DFT results

We ran r2SCAN+SOC on orthorhombic Ti5WGe2Si2 (Cmmm) and found that its energy of formation is -0.37 eV per atom.

We ran N12 on cubic Ta3Al2C (P4132) and found that its energy of formation is -0.53 eV per atom.